First-principles data

Co3Bi [I4/mmm]; GGA-PBEsol; ΔH_f 0.41 eV per atom
InAl3As4 [P2/c]; MACE-MPA-0 (machine-learned potential); ΔH_f -0.16 eV per atom
RbVN2 [Fd-3m]; RPA@r2SCAN; ΔH_f -0.67 eV per atom
Ca3MgZn2N2Bi2 [Pm]; r²SCAN; ΔH_f -0.67 eV per atom